{"formula": "BaPd3Ga2", "sg": "P6/mmm", "xc": "GGA-PBEsol", "elastic constant C33 [GPa]": 203.4, "elastic constant C44 [GPa]": 43.44, "Drude plasma energy (mean over directions) [eV]": 4.764, "Drude plasma energy (in the basal plane) [eV]": 2.637, "Drude plasma energy (along c) [eV]": 7.361, "resistivity times mean free path, ρλ (mean over directions) [10⁻¹⁶ Ω m²]": 19.87}
{"formula": "Cs2GeCl6 (caesium hexachlorogermanate)", "sg": "Fm-3m", "xc": "r²SCAN", "highest zone-centre vibration of the computed cell [cm⁻¹]": 299.4}
{"formula": "ilmenite-type zinc metatitanate", "sg": "R-3", "case": "uniaxial strain ε = +2.25% along [0001]", "xc": "r²SCAN", "mean transverse strain [%]": -0.475}
{"formula": "AsTeCl", "sg": "P6_3mc", "case": "lattice parameters set to AsSeCl values", "xc": "rev-vdW-DF2", "mean distance to the nearest neighbour [Å]": 2.740, "mean distance from the Te site to its 3 nearest neighbours [Å]": 2.725}
{"formula": "Mg6ZrO8", "sg": "Fm-3m", "xc": "GGA-PBEsol", "Poisson's ratio (Hill average)": 0.215, "longitudinal speed of sound in a polycrystal [km/s]": 8.163, "transverse speed of sound in a polycrystal [km/s]": 4.917, "elastic Debye temperature [K]": 739.2}
{"formula": "LiMgGaO3", "sg": "Imm2", "xc": "SG4", "volume [Å³ per atom]": 9}
{"formula": "ordered InTe0.5Se0.5", "sg": "Ima2", "xc": "PET-OMAD-S (machine-learned potential)", "remark": "doubtful: the cell and its end members may not have kept one structure", "energy of mixing from InTe and InSe in the I4/mcm structure [meV/atom]": 9.901}
{"formula": "ordered YTe0.75Se1.25", "sg": "Fmm2", "xc": "PET-MAD-S 1.6 (machine-learned potential)", "remark": "doubtful: the cell and its end members may not have kept one structure", "energy of mixing from YTe2 and YSe2 in the P4/nmm structure [meV/atom]": 29.67}
{"formula": "GdYO2F2", "sg": "C2/m", "xc": "GGA-PBEsol", "longitudinal speed of sound in a polycrystal [km/s]": 5.850, "transverse speed of sound in a polycrystal [km/s]": 3.122, "elastic Debye temperature [K]": 439.0}
{"formula": "AlNbO4 (aluminum orthoniobate)", "sg": "F-43m", "xc": "PET-MAD-S 1.6 (machine-learned potential)", "longitudinal speed of sound in a polycrystal [km/s]": 7.520, "transverse speed of sound in a polycrystal [km/s]": 2.999, "elastic Debye temperature [K]": 353.2}
{"formula": "Na6AsPS8", "sg": "Pm", "xc": "DSH", "calculated band gap [eV]": 5.0}
{"formula": "Rb2SCl6", "sg": "Fm-3m", "case": "uniaxial strain ε = +0.5% along [111]", "xc": "GGA-PBEsol", "lowest optical phonon at the zone centre (negative if imaginary) [cm⁻¹]": 52.80, "mean electronic relative permittivity": 3.724, "long-wavelength refractive index (mean over directions)": 1.930, "birefringence (extraordinary less ordinary index)": -0.006}
{"formula": "Sn2TiS3Se3", "sg": "P3m1", "case": "under an applied pressure of 2 GPa", "xc": "DFT-LDA", "volume [Å³ per atom]": 21}
{"formula": "WNbC2", "sg": "Amm2", "xc": "GGA-PBEsol", "electron-phonon coupling constant λ": 0.647, "electrons' mean free path at 300 K [nm]": 3.525}
{"formula": "MnPb2", "sg": "I4/mcm", "xc": "optB86b-vdW", "magnetic moment [μB per atom]": 0.0}
{"formula": "CuAlSnTe4", "sg": "I-4", "xc": "LAK", "calculated band gap [eV]": 0.6}
{"formula": "AgC2N3 (silver(I) dicyanamide)", "sg": "Cmcm", "xc": "MACE-MPA-0+D3(BJ) (machine-learned potential)", "remark": "doubtful: it relaxed to a cell whose proportions differ from the given one's by over 8%; without LO-TO splitting", "highest zone-center phonon [cm⁻¹]": 2345}
{"formula": "Ga3AlN3Sb", "sg": "Cm", "case": "(001) biaxial strain, ε = +1.2%", "xc": "PET-OMat-S (machine-learned potential)", "volume [Å³ per atom]": 15}
{"formula": "ZnGeO3 (zinc metagermanate)", "sg": "Amm2", "xc": "GW (G0W0 from r2SCAN)", "calculated band gap [eV]": 4.1}
{"formula": "BeMg2Zn2Te5", "sg": "R3m", "xc": "HSE", "calculated band gap [eV]": 2.7}
{"formula": "AgBO2 (silver metaborate)", "sg": "I-42d", "xc": "r2SCAN+D4", "volume [Å³ per atom]": 9}
{"formula": "RbScGeCl6", "sg": "P312", "case": "(10-10) biaxial strain, ε = -0.75%", "xc": "GGA-PBEsol", "calculated smallest direct gap [eV]": 3.127}
{"formula": "NiC2N2Se2", "sg": "C2/m", "xc": "r2SCAN+rVV10", "formation energy [eV per atom]": 0.2}
{"formula": "MoSi2-type Ti2Zn", "xc": "GGA-PBEsol", "volume [Å³ per atom]": 16}
{"formula": "InAl2P3", "sg": "P3m1", "xc": "PBEsol on HSE06 bands+SOC", "hole mobility at 300 K (in the basal plane) [cm²/(V s)]": 153.2, "hole mobility at 300 K (along c) [cm²/(V s)]": 19.68, "hole mobility at 300 K (in the strained plane, on average) [cm²/(V s)]": 153.2, "hole mobility at 300 K (normal to the strained plane) [cm²/(V s)]": 19.68}
{"formula": "NbAu2", "sg": "P6/mmm", "xc": "GGA-PBEsol", "density of states within about 0.2 eV of the Fermi level [states/eV per atom]": 0.315, "mean Fermi velocity [10⁵ m/s]": 6.230}
{"formula": "BaInAlGe2", "sg": "P3m1", "xc": "GGA-PBEsol", "formation energy [eV per atom]": -0.4}
{"formula": "ordered Si0.125Ge0.875", "sg": "I-42m", "xc": "r²SCAN", "remark": "without LO-TO splitting", "highest zone-center phonon [cm⁻¹]": 389}
{"formula": "Ta5Ru", "sg": "Cmmm", "case": "+4.5% strain along [100], no Poisson relaxation", "xc": "PET-OMat-S (machine-learned potential)", "lowest optical phonon at the zone centre (negative if imaginary) [cm⁻¹]": 95.41}
{"formula": "HfGaS", "sg": "P4/nmm", "xc": "r²SCAN", "volume [Å³ per atom]": 17}
{"formula": "ordered CdSn0.5Ge0.5As2", "sg": "I-42m", "xc": "GGA-PBEsol", "volume [Å³ per atom]": 26}
{"formula": "RbNa2Bi", "sg": "Fm-3m", "xc": "GGA-PBEsol", "remark": "doubtful: two programs disagree under PBEsol", "volume [Å³ per atom]": 32}